Simulation summary

crystal; system; functional; Bader charge of O (one atom 4.8 Å from the defect's centre) [e]; Bader charge of O (one atom 4.9 Å from the defect's centre) [e]
monoclinic HfO2; (S(O)–Zr(Hf)) defect complex, q = +2, 3-fold coordinated O site, host O–Hf bond lengths 2.04–2.14 Å; r²SCAN; -1.33; -1.33